Calculations on Nb$_3$Pd$_4$C$_3$ (space group #147) with DFT (r2SCAN) yield a density of 9.37 g/cm³, an energy above competing phases of 206 meV/atom, a cohesive energy of 6.10 eV/atom and a states at Fermi level of 0.53 per eV per atom.